Calculated properties

Within r2SCAN molecular dynamics, the recoil ejection of SiH from the surface of Si0.5Ge0.5(100)-(2×1), with one H on each dimer atom, then modified (added O: 3.3 per nm²) (kick along the outward normal to the group SiH as a whole, which has 1 Si-Ge and 2 Si-O bonds to the surface and whose Si lies 1.36 Å below the highest atom, 1.22 nm² cell at 0 K, one trajectory after a recoil of 15.58 eV) is found to have a force on SiH at 5.35 fs (positive back toward the surface) of 6.78 eV/Å, a force on SiH at 11.46 fs (positive back toward the surface) of 7.53 eV/Å, a force on SiH at 17.97 fs (positive back toward the surface) of 5.52 eV/Å, a force on SiH at 26.84 fs (positive back toward the surface) of 3.63 eV/Å, a force on SiH at 37.93 fs (positive back toward the surface) of 2.01 eV/Å and a force on SiH at 49.78 fs (positive back toward the surface) of 1.66 eV/Å.
The recoil ejection of SiH from the surface of H-saturated 4H-SiC(0001) in which each topmost Si carries one H (kick 50° from the outward normal at a random open azimuth to the group SiH as a whole, which has 3 Si-C bonds to the surface and whose Si lies 1.49 Å below the highest atom, 0.98 nm² cell at 0 K, one trajectory after a recoil of 14.91 eV) was studied in r2SCAN molecular dynamics, where its force on SiH at 8.36 fs (positive back toward the surface) equals 2.46 eV/Å, its force on SiH at 17.41 fs (positive back toward the surface) equals 3.95 eV/Å, its force on SiH at 29.84 fs (positive back toward the surface) equals 1.44 eV/Å, its force on SiH at 43.39 fs (positive back toward the surface) equals 1.13 eV/Å, its force on SiH at 59.97 fs (positive back toward the surface) equals 0.30 eV/Å and its force on SiH at 78.38 fs (positive back toward the surface) equals 1.12 eV/Å.